Relaxed structures from a DFT study of S on Si's site at the 90° Shockley partial in Si (Fd-3m)

They can include metastable forms and reference structures, such as a clean host or a free molecule. Learned potentials proposed many of the starting structures, and made any amorphous part.

The defect in the dipole's cell (SSi575, charge +1), relaxed in r2SCAN:
576
Lattice="18.8602 -18.9094 0.0129 21.0645 18.9094 -0.0214 0 0 15.3992" pbc="T T T"
Si 19.632 -16.149 0.01
Si 21.823 -15.349 0.015
Si 15.053 -13.009 0.008
Si 21.732 -12.989 0.012
Si 17.278 -12.21 0.012
Si 23.919 -12.161 0.012
Si 10.545 -9.874 0.014
Si 17.257 -9.842 0.011
Si 23.898 -9.817 0.012
Si 19.484 -9.054 0.012
Si 19.524 -6.692 0.015
Si 26.132 -6.698 0.012
Si 8.262 -5.885 0.008
Si 15.071 -5.9 0.007
Si 21.753 -5.898 0.014
Si 28.344 -5.945 0.037
Si 15.174 -3.533 0.008
Si 21.869 -3.54 0.017
Si 3.68 -2.758 0.013
Si 17.45 -2.759 0.011
Si 24.104 -2.744 0.015
Si 17.753 -0.409 0.019
Si 24.413 -0.398 0
Si 1.076 0.396 0.013
Si 19.995 0.396 0.006
Si 20.265 2.748 0.015
Si 26.986 2.711 0.018
Si 33.976 2.685 0
Si 7.337 2.79 0.001
Si 13.745 2.891 0.019
Si 29.3 3.414 0.048
Si 22.513 3.543 0.018
Si 36.193 3.535 -0.01
Si 15.955 3.601 0.01
Si 29.351 5.815 0.024
Si 16.017 5.936 0.008
Si 22.62 5.903 0.011
Si 31.595 6.63 -0.003
Si 18.226 6.709 0.004
Si 24.863 6.68 0.016
Si 24.894 9.047 0.005
Si 18.249 9.057 0
Si 13.843 9.84 0.006
Si 20.457 9.849 -0.004
Si 27.13 9.825 0.011
Si 13.816 12.18 0.022
Si 20.422 12.206 -0.013
Si 27.106 12.202 -0.003
Si 22.632 12.995 -0.011
Si 22.534 15.355 -0.018
Si 28.404 -3.607 0.067
Si 3.342 -0.399 0.072
Si 7.627 0.427 0.07
Si 30.599 -2.851 0.152
Si 13.352 0.609 0.267
Si 31.059 -0.604 0.726
Si 11.137 0.613 1.258
Si 33.294 -0.599 1.659
Si 11.723 -3.427 1.807
Si 10.577 2.865 1.761
Si 16.304 -16.15 1.923
Si 18.51 -15.35 1.933
Si 18.412 -12.991 1.933
Si 25.019 -12.96 1.923
Si 13.887 -12.261 1.933
Si 20.621 -12.201 1.935
Si 13.889 -9.867 1.928
Si 20.593 -9.842 1.934
Si 27.185 -9.821 1.91
Si 16.13 -9.066 1.938
Si 29.406 -9.103 1.929
Si 9.43 -9.044 1.94
Si 22.802 -9.043 1.937
Si 29.406 -6.786 1.941
Si 16.169 -6.688 1.943
Si 22.834 -6.691 1.94
Si 9.437 -6.639 1.928
Si 18.417 -5.909 1.941
Si 25.049 -5.909 1.935
Si 11.689 -5.827 1.869
Si 25.141 -3.556 1.945
Si 4.835 -3.536 1.942
Si 18.527 -3.544 1.947
Si 33.749 -2.886 1.911
Si 20.779 -2.751 1.94
Si 14.062 -2.703 1.912
Si 21.038 -0.396 1.943
Si 23.297 0.401 1.916
Si 37.674 0.396 1.86
Si 23.609 2.75 1.945
Si 4.069 2.76 1.93
Si 16.97 2.751 1.94
Si 32.713 3.377 1.923
Si 19.195 3.543 1.941
Si 6.223 3.606 1.904
Si 12.712 3.727 1.923
Si 32.71 5.794 1.918
Si 19.299 5.9 1.932
Si 25.979 5.883 1.942
Si 12.733 6.035 1.93
Si 14.949 6.738 1.928
Si 21.522 6.697 1.934
Si 8.339 6.766 1.864
Si 28.266 9.029 1.937
Si 14.952 9.068 1.926
Si 21.557 9.058 1.925
Si 17.153 9.846 1.922
Si 23.782 9.847 1.927
Si 17.116 12.19 1.911
Si 23.757 12.212 1.919
Si 19.308 12.99 1.909
Si 25.982 13.006 1.922
Si 19.205 15.343 1.893
Si 21.393 16.144 1.9
Si 21.056 18.502 1.894
Si 31.599 -6.021 2.003
Si 27.353 -2.782 1.974
Si 7.059 -2.708 1.954
Si 14.535 -0.375 2.014
Si 27.559 -0.419 1.96
Si 4.473 0.412 1.993
Si 16.755 0.396 1.968
Si 30.361 2.637 2.032
Si 25.893 3.513 1.954
Si 28.244 6.63 1.96
Si 31.589 -3.701 2.062
Si 6.787 -0.341 2.104
Si 29.748 0.343 2.362
Si 11.239 -0.344 3.468
Si 34.284 0.343 3.631
Si 9.466 3.68 3.697
Si 26.086 -9.073 3.843
Si 12.776 -9.033 3.845
Si 12.795 -6.633 3.825
Si 10.664 -2.651 3.756
Si 36.58 -0.415 3.755
Si 1.083 0.401 3.824
Si 33.983 2.703 3.813
Si 13.686 2.781 3.832
Si 36.205 3.532 3.824
Si 9.446 6.004 3.766
Si 18.239 9.036 3.845
Si 20.447 9.837 3.849
Si 20.414 12.196 3.836
Si 27.148 12.252 3.845
Si 16.026 12.953 3.846
Si 22.622 12.986 3.839
Si 22.517 15.345 3.827
Si 18.114 16.146 3.82
Si 19.634 -16.147 3.858
Si 21.824 -15.346 3.865
Si 15.059 -13.011 3.852
Si 21.725 -12.993 3.86
Si 17.283 -12.215 3.857
Si 23.92 -12.197 3.858
Si 10.547 -9.871 3.861
Si 23.886 -9.853 3.859
Si 17.26 -9.849 3.858
Si 19.485 -9.062 3.86
Si 19.522 -6.7 3.862
Si 26.091 -6.745 3.857
Si 28.306 -6.044 3.856
Si 15.057 -5.872 3.866
Si 21.745 -5.905 3.863
Si 8.325 -5.805 3.863
Si 28.326 -3.738 3.87
Si 34.824 -3.612 3.854
Si 15.133 -3.495 3.874
Si 21.851 -3.548 3.866
Si 8.313 -3.389 3.853
Si 3.655 -2.767 3.855
Si 24.075 -2.757 3.866
Si 17.427 -2.745 3.874
Si 3.32 -0.406 3.857
Si 17.723 -0.394 3.936
Si 24.287 -0.401 3.869
Si 13.439 0.423 3.909
Si 19.988 0.398 3.898
Si 26.501 0.373 3.859
Si 26.978 2.704 3.902
Si 20.268 2.751 3.869
Si 7.29 2.891 3.856
Si 15.904 3.548 3.859
Si 22.515 3.547 3.866
Si 29.351 5.828 3.915
Si 15.994 5.901 3.853
Si 22.626 5.911 3.859
Si 31.604 6.635 3.851
Si 18.21 6.684 3.855
Si 24.87 6.695 3.86
Si 11.642 6.765 3.854
Si 11.64 9.083 3.859
Si 24.908 9.069 3.852
Si 13.862 9.8 3.865
Si 27.151 9.859 3.856
Si 13.853 12.119 3.883
Si 30.463 -2.88 3.985
Si 29.313 3.434 3.975
Si 7.698 0.6 4.122
Si 29.884 -0.639 4.519
Si 9.903 0.603 5.125
Si 27.7 -0.617 5.588
Si 33.459 -0.428 5.649
Si 10.442 2.848 5.63
Si 11.715 -3.436 5.742
Si 37.699 0.397 5.684
Si 8.352 6.744 5.716
Si 19.222 15.345 5.746
Si 21.099 18.511 5.731
Si 16.293 -16.154 5.775
Si 18.502 -15.358 5.785
Si 18.406 -12.998 5.786
Si 25.016 -12.947 5.797
Si 13.939 -12.206 5.779
Si 20.616 -12.21 5.788
Si 20.584 -9.852 5.788
Si 13.915 -9.83 5.769
Si 27.191 -9.832 5.763
Si 22.792 -9.062 5.783
Si 29.399 -9.072 5.792
Si 9.43 -9.048 5.789
Si 16.15 -9.049 5.782
Si 29.4 -6.751 5.798
Si 16.183 -6.681 5.782
Si 22.816 -6.714 5.789
Si 9.436 -6.647 5.785
Si 31.612 -6.027 5.808
Si 18.427 -5.906 5.787
Si 25.026 -5.946 5.782
Si 11.685 -5.833 5.765
Si 31.594 -3.709 5.831
Si 25.089 -3.61 5.792
Si 4.815 -3.549 5.775
Si 18.537 -3.546 5.79
Si 27.296 -2.901 5.777
Si 20.785 -2.75 5.794
Si 33.711 -2.796 5.751
Si 7.027 -2.709 5.769
Si 14.026 -2.698 5.825
Si 21.064 -0.399 5.815
Si 4.303 0.404 5.816
Si 23.296 0.408 5.81
Si 16.956 2.749 5.793
Si 4.069 2.771 5.78
Si 23.598 2.758 5.799
Si 19.189 3.536 5.792
Si 25.869 3.534 5.801
Si 32.86 3.512 5.773
Si 6.229 3.626 5.8
Si 12.656 3.58 5.759
Si 12.701 5.925 5.767
Si 19.296 5.897 5.784
Si 25.97 5.899 5.792
Si 32.783 5.884 5.769
Si 14.918 6.681 5.78
Si 21.522 6.689 5.785
Si 28.228 6.662 5.814
Si 14.945 9.016 5.784
Si 28.259 9.049 5.789
Si 21.555 9.052 5.776
Si 17.148 9.812 5.77
Si 23.779 9.838 5.777
Si 17.127 12.155 5.757
Si 23.749 12.204 5.766
Si 19.312 12.986 5.76
Si 25.972 12.994 5.767
Si 21.409 16.148 5.755
Si 6.517 -0.375 5.881
Si 16.603 0.404 5.866
Si 30.637 2.687 5.866
Si 14.276 -0.336 5.957
Si 31.284 0.386 6.029
Si 9.809 -0.375 7.311
Si 10.41 -2.683 7.598
Si 36.728 -0.41 7.641
Si 26.766 0.338 7.595
Si 34.522 0.369 7.567
Si 9.461 3.673 7.59
Si 9.437 5.997 7.645
Si 19.629 -16.15 7.715
Si 21.821 -15.35 7.718
Si 15.067 -12.997 7.71
Si 21.73 -12.991 7.714
Si 17.288 -12.203 7.714
Si 23.918 -12.163 7.714
Si 10.549 -9.867 7.715
Si 17.261 -9.837 7.713
Si 23.896 -9.819 7.712
Si 12.786 -9.054 7.697
Si 19.487 -9.052 7.714
Si 26.105 -9.04 7.689
Si 12.818 -6.668 7.677
Si 19.523 -6.69 7.718
Si 26.129 -6.699 7.705
Si 8.261 -5.884 7.709
Si 15.075 -5.897 7.71
Si 21.751 -5.9 7.717
Si 28.344 -5.94 7.719
Si 28.393 -3.598 7.721
Si 34.822 -3.633 7.65
Si 8.185 -3.51 7.697
Si 15.178 -3.53 7.713
Si 21.859 -3.539 7.722
Si 3.679 -2.757 7.716
Si 17.455 -2.756 7.72
Si 24.091 -2.749 7.715
Si 17.764 -0.407 7.738
Si 24.456 -0.406 7.673
Si 1.066 0.395 7.727
Si 20.014 0.394 7.739
Si 20.267 2.747 7.722
Si 27.022 2.697 7.685
Si 34.015 2.701 7.696
Si 7.333 2.79 7.702
Si 13.743 2.891 7.721
Si 29.337 3.414 7.74
Si 22.514 3.54 7.727
Si 36.222 3.547 7.694
Si 15.953 3.601 7.714
Si 29.365 5.819 7.721
Si 16.016 5.937 7.712
Si 22.62 5.902 7.716
Si 31.609 6.64 7.695
Si 11.642 6.741 7.686
Si 18.225 6.709 7.708
Si 24.863 6.678 7.72
Si 24.893 9.047 7.708
Si 11.64 9.065 7.694
Si 18.249 9.057 7.703
Si 13.857 9.799 7.705
Si 27.128 9.83 7.714
Si 20.456 9.85 7.699
Si 13.846 12.124 7.713
Si 20.422 12.208 7.691
Si 27.103 12.206 7.699
Si 16.029 12.939 7.671
Si 22.631 12.998 7.693
Si 22.533 15.358 7.687
Si 18.116 16.135 7.666
Si 30.615 -2.892 7.774
Si 3.335 -0.398 7.779
Si 7.622 0.426 7.77
Si 13.351 0.608 7.969
Si 31.208 -0.642 8.125
Si 11.134 0.613 8.957
Si 33.331 -0.6 9.319
Si 11.722 -3.427 9.508
Si 10.575 2.864 9.462
Si 16.306 -16.15 9.638
Si 18.511 -15.349 9.641
Si 18.413 -12.99 9.638
Si 25.02 -12.957 9.625
Si 13.892 -12.26 9.634
Si 20.623 -12.199 9.638
Si 13.892 -9.866 9.629
Si 20.597 -9.84 9.637
Si 27.185 -9.815 9.612
Si 16.133 -9.064 9.641
Si 29.4 -9.086 9.632
Si 9.432 -9.044 9.641
Si 22.806 -9.039 9.639
Si 29.399 -6.763 9.639
Si 16.173 -6.686 9.646
Si 22.842 -6.687 9.641
Si 9.437 -6.639 9.629
Si 18.423 -5.905 9.646
Si 25.057 -5.903 9.632
Si 11.689 -5.826 9.57
Si 25.147 -3.552 9.639
Si 4.832 -3.534 9.646
Si 33.773 -2.887 9.589
Si 27.362 -2.786 9.643
Si 14.061 -2.704 9.614
Si 27.619 -0.44 9.634
Si 23.415 0.384 9.648
Si 37.671 0.396 9.617
Si 23.636 2.741 9.64
Si 4.069 2.762 9.633
Si 16.969 2.753 9.644
Si 32.738 3.374 9.619
Si 19.195 3.545 9.644
Si 25.921 3.487 9.639
Si 6.223 3.608 9.606
Si 12.71 3.727 9.624
Si 32.717 5.793 9.615
Si 19.298 5.901 9.634
Si 25.992 5.866 9.634
Si 12.733 6.035 9.633
Si 14.949 6.736 9.636
Si 21.522 6.697 9.636
Si 8.339 6.77 9.566
Si 28.268 9.028 9.634
Si 14.953 9.065 9.641
Si 21.556 9.059 9.628
Si 17.153 9.848 9.625
Si 23.781 9.847 9.628
Si 17.116 12.192 9.617
Si 23.756 12.213 9.621
Si 19.308 12.991 9.615
Si 25.98 13.008 9.624
Si 19.204 15.344 9.603
Si 21.392 16.146 9.609
Si 21.054 18.503 9.625
Si 31.614 -6.07 9.669
Si 31.635 -3.763 9.666
Si 18.539 -3.539 9.656
Si 7.058 -2.707 9.655
Si 20.797 -2.748 9.655
Si 14.533 -0.375 9.716
Si 21.112 -0.399 9.662
Si 29.84 0.272 9.692
Si 4.47 0.413 9.698
Si 16.752 0.398 9.674
Si 30.4 2.611 9.718
Si 28.251 6.628 9.655
Si 6.785 -0.341 9.806
Si 11.235 -0.344 11.165
Si 34.152 0.298 11.406
Si 9.466 3.682 11.396
Si 12.775 -9.037 11.546
Si 26.102 -9.042 11.544
Si 12.795 -6.636 11.526
Si 30.544 -2.913 11.545
Si 10.662 -2.651 11.455
S 30.699 -0.708 11.468
Si 36.503 -0.418 11.49
Si 1.087 0.404 11.541
Si 33.958 2.674 11.528
Si 13.685 2.78 11.531
Si 36.184 3.517 11.531
Si 9.447 6.007 11.466
Si 31.606 6.627 11.549
Si 18.237 9.039 11.548
Si 24.912 9.061 11.547
Si 20.412 12.197 11.541
Si 27.149 12.25 11.544
Si 16.016 12.962 11.549
Si 22.62 12.986 11.542
Si 22.514 15.344 11.534
Si 18.099 16.152 11.525
Si 19.638 -16.144 11.565
Si 21.828 -15.339 11.568
Si 15.049 -13.024 11.556
Si 21.733 -12.985 11.563
Si 17.275 -12.219 11.561
Si 23.928 -12.183 11.56
Si 10.548 -9.876 11.561
Si 17.26 -9.851 11.561
Si 23.901 -9.833 11.56
Si 19.488 -9.058 11.562
Si 19.535 -6.695 11.565
Si 26.121 -6.704 11.559
Si 28.333 -5.966 11.563
Si 15.056 -5.873 11.567
Si 21.764 -5.893 11.567
Si 8.324 -5.806 11.562
Si 28.353 -3.632 11.576
Si 34.807 -3.603 11.561
Si 15.134 -3.496 11.575
Si 21.891 -3.535 11.575
Si 8.312 -3.39 11.553
Si 3.653 -2.766 11.56
Si 17.429 -2.745 11.575
Si 24.131 -2.739 11.582
Si 3.322 -0.406 11.567
Si 17.734 -0.395 11.631
Si 24.477 -0.397 11.612
Si 13.432 0.423 11.607
Si 20.008 0.395 11.589
Si 20.278 2.748 11.565
Si 27.007 2.706 11.598
Si 7.292 2.892 11.556
Si 22.528 3.54 11.559
Si 15.902 3.551 11.562
Si 29.361 5.816 11.6
Si 15.993 5.903 11.56
Si 22.631 5.905 11.555
Si 18.208 6.687 11.556
Si 24.877 6.684 11.553
Si 11.64 6.772 11.553
Si 11.636 9.093 11.559
Si 13.855 9.818 11.573
Si 20.445 9.838 11.55
Si 27.152 9.856 11.553
Si 13.839 12.142 11.594
Si 26.783 0.352 11.673
Si 29.316 3.417 11.658
Si 7.701 0.602 11.821
Si 9.905 0.605 12.824
Si 10.443 2.849 13.329
Si 11.713 -3.438 13.44
Si 33.128 -0.456 13.406
Si 37.665 0.39 13.391
Si 8.355 6.751 13.415
Si 21.079 18.509 13.435
Si 16.283 -16.158 13.478
Si 18.496 -15.357 13.486
Si 18.407 -12.995 13.487
Si 25.02 -12.942 13.497
Si 13.907 -12.24 13.479
Si 20.62 -12.2 13.488
Si 13.9 -9.854 13.469
Si 20.597 -9.838 13.488
Si 27.194 -9.824 13.462
Si 9.43 -9.052 13.487
Si 16.138 -9.062 13.481
Si 29.398 -9.057 13.49
Si 22.81 -9.035 13.484
Si 16.179 -6.69 13.48
Si 22.855 -6.678 13.491
Si 29.391 -6.732 13.501
Si 9.435 -6.65 13.484
Si 31.58 -5.959 13.505
Si 18.426 -5.91 13.485
Si 25.075 -5.884 13.489
Si 11.683 -5.835 13.463
Si 4.818 -3.552 13.475
Si 31.567 -3.617 13.544
Si 18.542 -3.549 13.486
Si 25.199 -3.529 13.505
Si 20.795 -2.75 13.49
Si 33.701 -2.769 13.461
Si 7.029 -2.709 13.468
Si 14.022 -2.698 13.522
Si 27.435 -2.747 13.529
Si 21.089 -0.4 13.498
Si 4.315 0.407 13.515
Si 23.335 0.401 13.49
Si 16.957 2.746 13.489
Si 4.074 2.773 13.479
Si 23.608 2.754 13.494
Si 32.787 3.433 13.477
Si 19.191 3.537 13.484
Si 25.878 3.529 13.5
Si 6.233 3.631 13.499
Si 12.657 3.581 13.457
Si 32.743 5.828 13.472
Si 12.701 5.927 13.463
Si 19.297 5.898 13.48
Si 25.973 5.894 13.488
Si 14.914 6.693 13.483
Si 21.524 6.688 13.479
Si 28.232 6.652 13.504
Si 14.936 9.033 13.492
Si 21.557 9.05 13.473
Si 28.26 9.041 13.483
Si 17.143 9.818 13.471
Si 23.782 9.834 13.473
Si 17.117 12.162 13.46
Si 23.752 12.2 13.464
Si 19.304 12.988 13.462
Si 25.974 12.992 13.466
Si 19.206 15.347 13.451
Si 21.397 16.147 13.457
Si 6.524 -0.375 13.58
Si 28.039 -0.449 13.582
Si 16.596 0.403 13.553
Si 30.531 2.591 13.566
Si 14.271 -0.337 13.651
Si 30.669 0.207 13.893
Si 9.813 -0.375 15.011
Si 34.386 0.343 15.233
Si 10.411 -2.683 15.297
Si 36.635 -0.415 15.316
Si 9.463 3.675 15.288
Si 9.439 5.999 15.342
Si 12.78 -9.06 15.395
Si 26.105 -9.038 15.389
Si 12.815 -6.673 15.374
Si 34.794 -3.629 15.362
Si 8.186 -3.512 15.396
Si 26.697 0.361 15.356
Si 11.644 6.742 15.381
Si 11.64 9.066 15.386
Si 16.016 12.946 15.373
Si 18.09 16.138 15.367
